Simulation summary

| Compound | Symmetry | System | Functional | Remark | Formation energy [eV] |
|---|---|---|---|---|---|
| Cu<sub>2</sub>MnSbS<sub>4</sub> | I-42m, No. 121 | neutral manganese-site vacancy (VMn), 32-atom cell, chemical potentials of the pure elements | r2SCAN | - | 2.00 |
| Ca<sub>2</sub>Rh<sub>3</sub>AlSi<sub>4</sub> | P-4m2, No. 115 | neutral calcium-site vacancy (VCa), 30-atom cell, chemical potentials of the pure elements | MACE-MPA-0 (machine-learned potential) | - | 3.16 |
| CuTl₂PbN₆O₁₂ | Fmmm | Cu_Tl[0] defect, 44-atom cell, from the pure elements | HSE06 | doubtful: it includes the strain energy of another functional's geometry | 2.13 |
| TiVCSi | Pmm2, No. 25 | neutral vanadium-site vacancy (v<sub>V</sub>) (12-fold site), 32-atom cell, chemical potentials of the pure elements | HSE06 | doubtful: it includes the strain energy of another functional's geometry | 2.87 |
| Y<sub>8</sub>C<sub>3</sub>Se<sub>4</sub>O | R-3m, No. 166 | neutral selenium-site vacancy (VSe) (site 2 of 2), 32-atom cell, chemical potentials of the pure elements | r2SCAN | - | 4.50 |
| MoSi | P4/nmm, No. 129 | neutral silicon-on-molybdenum antisite defect (SiMo), 32-atom cell, Mo-rich growth conditions | PBEsol | - | 2.98 |
| Pt2GaSi | P21/m | neutral Si vacancy, 32-atom cell, from the pure elements | PBEsol | - | 2.78 |
| InSnSe<sub>3</sub> | - | neutral tin-site vacancy (VSn) in a sheet, 30-atom cell, chemical potentials of the pure elements | HSE06 | doubtful: it includes the strain energy of another functional's geometry | 1.90 |
| Pt<sub>4</sub>S<sub>2</sub>Se<sub>3</sub>Te<sub>3</sub> | Pm, No. 6 | neutral platinum-site vacancy (VPt) (site 2 of 4), 24-atom cell, chemical potentials of the pure elements | HSE06 | doubtful: it includes the strain energy of another functional's geometry | 2.62 |
| Ga<sub>3</sub>P<sub>2</sub>As | C2/m, No. 12 | neutral interstitial phosphorus (P<sub>i</sub>), 36-atom cell, chemical potentials of the pure elements | HSE06 | doubtful: it includes the strain energy of another functional's geometry | 3.33 |
| YFePd6 | P4/mmm | neutral Fe vacancy, 32-atom cell, from the pure elements | r2SCAN | - | 1.76 |
| ordered Ge<sub>0.6</sub>Si<sub>0.4</sub> | I-4m2, No. 119 | neutral silicon-site vacancy (VSi) (site 2 of 2), 30-atom cell, Si-rich growth conditions | PET-OMat-S (machine-learned potential) | - | 2.60 |
| LaNiO<sub>6</sub>At | P312, No. 149 | neutral hydrogen in an interstitial position (H<sub>i</sub>), 27-atom cell, chemical potentials of the pure elements | r2SCAN | - | 2.28 |
| Y<sub>8</sub>CSe<sub>3</sub>S<sub>4</sub> | R-3m, No. 166 | neutral interstitial yttrium (Y<sub>i</sub>), 32-atom cell, chemical potentials of the pure elements | r2SCAN | - | 5.11 |
| SnGe<sub>5</sub> | P2<sub>1</sub>, No. 4 | neutral interstitial germanium (Ge<sub>i</sub>), 24-atom cell, Sn-rich growth conditions | MACE-MPA-0 (machine-learned potential) | - | 0.55 |
| ordered ZnS<sub>0.6</sub>Te<sub>0.4</sub> | Cm, No. 8 | neutral tellurium-site vacancy (VTe) (site 2 of 2), 30-atom cell, chemical potentials of the pure elements | LDA | doubtful: it includes the strain energy of another functional's geometry | 2.99 |
| SrLaAg<sub>10</sub> | Pmmm, No. 47 | neutral interstitial lanthanum (La<sub>i</sub>), 24-atom cell, chemical potentials of the pure elements | PET-OMat-S (machine-learned potential) | - | 1.02 |
| La<sub>4</sub>Ge<sub>3</sub> | I-43d, No. 220 | neutral germanium-site vacancy (VGe), 28-atom cell, Ge-rich growth conditions | BLYP | doubtful: it includes the strain energy of another functional's geometry | 2.48 |
| LuLaO2 | R-3m | neutral O vacancy, 28-atom cell, from the pure elements | HSE06 | doubtful: it includes the strain energy of another functional's geometry | 6.26 |
| Li<sub>2</sub>SrSiO<sub>4</sub> | I-42m, No. 121 | neutral silicon-on-lithium antisite defect (SiLi), 32-atom cell, chemical potentials of the pure elements | HSE06 | doubtful: it includes the strain energy of another functional's geometry | 5.49 |
| CdTiTeO<sub>6</sub> | P312, No. 149 | neutral copper in an interstitial position (Cu<sub>i</sub>), 27-atom cell, chemical potentials of the pure elements | HSE06 | doubtful: it includes the strain energy of another functional's geometry | 2.27 |
| Ga<sub>8</sub>TeSe<sub>3</sub>S<sub>4</sub> | Pm, No. 6 | neutral tellurium-on-selenium antisite defect (TeSe) (site 2 of 3), 32-atom cell, chemical potentials of the pure elements | r²SCAN+D3(BJ) | - | 0.72 |
| Zr<sub>3</sub>Pt<sub>2</sub>PdZn<sub>3</sub> | P31m, No. 157 | neutral nitrogen in an interstitial position (N<sub>i</sub>), 27-atom cell, chemical potentials of the pure elements | r²SCAN+SOC | doubtful: it includes the strain energy of another functional's geometry | -0.61 |
| CaSc<sub>2</sub>Zr<sub>3</sub>N<sub>6</sub> | P-1, No. 2 | neutral hydrogen in an interstitial position (H<sub>i</sub>), 36-atom cell, chemical potentials of the pure elements | r²SCAN+D3(BJ)-ATM | doubtful: it includes the strain energy of another functional's geometry | 1.04 |
| VNi | P4/nmm, No. 129 | neutral nickel-site vacancy (v<sub>Ni</sub>), 32-atom cell, Ni-rich growth conditions | r2SCAN | - | 1.84 |
| MgPtCu4 | F-43m | neutral Pt vacancy, 24-atom cell, from the pure elements | PET-OMat-S (machine-learned potential) | - | 2.07 |
| Zr<sub>4</sub>PN<sub>2</sub> | Cmcm, No. 63 | neutral boron in an interstitial position (B<sub>i</sub>), 28-atom cell, chemical potentials of the pure elements | HSE06 | doubtful: it includes the strain energy of another functional's geometry | 0.93 |
| YAgZrS<sub>4</sub> | Imma, No. 74 | neutral sulfur-site vacancy (VS) (next to 1 Ag, 1 Y and 2 Zr), 28-atom cell, chemical potentials of the pure elements | LDA | doubtful: it includes the strain energy of another functional's geometry | 3.92 |
| B4P2AsSb | R3m | neutral P vacancy (site 2 of 2), 72-atom cell, from the pure elements | r²SCAN+D3(BJ)-ATM | doubtful: it includes the strain energy of another functional's geometry | 5.80 |
| ZrPd<sub>4</sub>Zn<sub>5</sub> | P4/mmm, No. 123 | neutral palladium-site vacancy (VPd) (next to 5 Pd, 8 Zn and 1 Zr), 40-atom cell, chemical potentials of the pure elements | PBEsol | - | 1.59 |
| Mg<sub>2</sub>Cd<sub>2</sub>HgTe<sub>5</sub> | C2, No. 5 | neutral tellurium-site vacancy (VTe) (next to 1 Cd, 1 Hg and 2 Mg), 30-atom cell, chemical potentials of the pure elements | PBEsol | - | 2.13 |
| EuGa<sub>2</sub>Al<sub>2</sub> | I4/mmm, No. 139 | neutral gallium-on-aluminum antisite defect (GaAl), 25-atom cell, chemical potentials of the pure elements | r2SCAN | doubtful: it includes the strain energy of another functional's geometry | 0.05 |